When W on Hf's site next to interstitial H in HfZrO4 (Pc) (polar orthorhombic phase, Hf and Zr in alternate (001) planes, charge -2, spin 1/2, about C1 symmetry, nucleus: Zr with 7 O at 2.05 to 2.22 Å, 3.44 Å from the atom with the most spin) is calculated with DD-PBE0 on HSE06 geometries (remark: not checked against measurements), the quadrupole coupling eQVzz/h of ⁹¹Zr is -14.1 MHz.

We ran HSE06-D3(BJ)//r2SCAN+rVV10 on the etch step (*Si)3SiBr + HF(g) → (*Si)2SiBrF + *SiH (HF breaking the Si-Si back bond) on Si(111), with one Br on each top Si atom (1.15 nm² cell) (remark: its k-points omit Γ, so the gap may be too wide) and found that its calculated gap of the thin slab with its surface states (before the step) is 1.71 eV, its highest occupied level of the slab (before the step, relative to vacuum) is -6.01 eV and its lowest unoccupied level of the slab (before the step, relative to vacuum) is -4.29 eV.

We ran DFT (r2SCAN) on an O atom (bonded to 2 In and 2 Ga; 3.54 Å from the defect) at an O vacancy holding two H (charge +2; as one H on metal and a hydroxyl; the missing O was bonded to 2 In, 1 Ga and 1 Zn; nearest metals Zn at 2.0 Å, In at 2.2 Å, In at 2.3 Å, Ga at 2.5 Å and In at 3.4 Å) in amorphous In-Ga-Zn oxide (In:Ga:Zn = 1:2:1) (remark: not checked against measurements; a learned potential made the glass; without the cell's charged background, about 0.2 eV higher per unit of positive charge; with the core hole its sign may differ) and found that its initial-state O 1s binding-energy shift (relative to its element's mean in the defect-free film) is 0.24 eV and its initial-state O 1s binding-energy shift (relative to the same atom without the defect) is 0.12 eV.

When gaseous CoCp(CO)(OH2) (name: aqua(carbonyl)(cyclopentadienyl)cobalt) is calculated with PBE0-D3(BJ)//ωB97X-D3(BJ) (remark: not checked against measurements; a ground state's spin is unsure), the vertical ionization energy is 6.76 eV, the adiabatic ionization energy is 6.24 eV and the adiabatic electron affinity (the anion is in loosely held pieces) is 0.99 eV.

We ran RPBE on rescaled r2SCAN geometries on a free-standing 0.73 nm thick (100) film of PtAl (P213) (6 atomic layers, both faces Al/Pt-terminated and cut 0.92 Å above the next Al/Pt layer, with 4.2 H atoms/nm² adsorbed in an ordered layer on the top face) (remark: this method missed its lab check on elements' work functions) and found that its work function (mean of the top and bottom faces) is 4.64 eV.

When Zn-site Ga next to an O vacancy in ZnO (net magnetization 0 μB (q = +3), 1 μB (q = +2), metastable geometry for q = +2) is calculated with HISS (remark: one charge is never the lowest (negative U); the pair isn't bound at some charges; such values missed their lab check), the relaxation energy (charge +3, from the geometry of charge +2) is 1.34 eV, the Huang Rhys factor (charge +3, from the geometry of charge +2) is 73, the effective phonon energy (charge +3, along the +3/+2 configuration coordinate) is 16 meV, the effective phonon energy (charge +2, along the +3/+2 configuration coordinate) is 17 meV and the emission width at 0 K (hole capture at charge +2) is 0.45 eV.

We ran rev-vdW-DF2 on the band of the Zr-O stretch of O bonded to Hf and Zr (mixed with the symmetric Hf-O stretch of O bonded to Hf and Zr; the higher in wavenumber of 2 such; one mode per cell) at the reacting site after the step O-H* + O-HfCl3* → (O)2HfCl2* + HCl (earlier: HfCl4 binds at O-H and loses Cl as HCl) on hydroxylated monoclinic ZrO2(-111) (bridging OH density 4.5 nm⁻²) (computational cell 1.3 nm² in area) (remark: such values missed their lab check in r2SCAN+rVV10; the product may have lower forms) and found that its harmonic wavenumber is 710 cm-1.

We ran DFT (r2SCAN) on interstitial P in NiSi (Pnma) (another low site, P takes a site of Si and pushes that atom out, P next to 5 Ni and 2 Si, one Si atom moved from its own site to a site of Ni, host Ni displaced off the lattice sites, 0.29 Å from the nearest ideal Si site) and found that its Bader charge of P is -0.48 e and its Bader volume of P is 14.2 Å³.

When substitutional Ga on an As site near the Al2O3/GaAs(001) interface with As-terminated GaAs (1.5 Å into the GaAs from interface 2, the lower As-terminated (001) face of GaAs against Al2O3, at a site bonded to 1 Al + 1 As + 2 Ga) is calculated with DFT (r2SCAN) (remark: one site in one model; includes a wider rearrangement of the stack; the same calculation in HSE06 missed its lab check), the effective correlation energy U (charge -1) is 0.29 eV.

When an ordered monolayer of the sulfonic acid C4H10O3S (R-SO3H → RSO3* + H*, R = butyl, H* on a surface anion) on bare α-Al2O3(1-102) slab (2.74 × 10¹⁴ molecules/cm², 2 per cell) is calculated with rev-vdW-DF2, the number of gauche bonds in the tails is 0 per cell, the mean number of bonds to the surface is 2 per molecule and the mean bond length from the molecule's O to the surface's Al is 1.91 Å.

We ran r2SCAN+rVV10 on the band of the Hf-N stretch of N bonded to two C and Hf (mixed with the rock of CH3 bonded to N; one mode per cell) at the reacting site after the step N-H* + Hf(NMe2)4 → N-Hf(NMe2)3* + HNMe2 on (0001)-oriented β-Si3N4 with 6.0 NH2 and 6.0 NH surface species per nm² (computational cell 1.5 nm² in area) (remark: the product may have lower forms; less sure, as it couples to atoms that were held) and found that its share of the named motion in the band is 37 %.

When the reaction Al(dmap)Cl* → Al(dmap)* + Cl* on Al-terminated NiAl(100) (dmap: 1-dimethylamino-2-propoxide) is calculated with harmonic transition-state theory on RPBE//rev-vdW-DF2, the log10 of the forward rate constant in s⁻¹ (200 °C) is 12.1, the log10 of the forward rate constant in s⁻¹ (300 °C) is 12.3, the log10 of the forward rate constant in s⁻¹ (400 °C) is 12.3 and the log10 of the backward rate constant in s⁻¹ (300 °C, per site at unit coverages) is 9.3.